We ran DFT-r2SCAN on Pd8ZnIn2 in #12 and found that its closest atom–atom distance is 2.613 Å.
When La2AlSi in P21/m is calculated with DFT-r2SCAN, the closest atom–atom distance is 2.574 Å.
When the (100) surface plane of SnPtO4 in #65 (t_film = 9.8 Å) is calculated with DFT-r2SCAN (remark: doubtful), the closest atom–atom distance is 1.970 Å.
When TaNb2Al9 in C2/m is calculated with DFT-r2SCAN, the closest atom–atom distance is 2.704 Å.
When Sn5Se4 in #14 is calculated with DFT-PBEsol, the closest atom–atom distance is 2.684 Å.
We ran DFT-r2SCAN on Pt7Ag4 in #12 and found that its closest atom–atom distance is 2.726 Å.
We ran DFT-r2SCAN on TiTa2Ge3Si3 in #5 and found that its closest atom–atom distance is 2.595 Å.
We ran DFT-HSE06 on In2Ga2P3As in #8 and found that its closest atom–atom distance is 2.370 Å.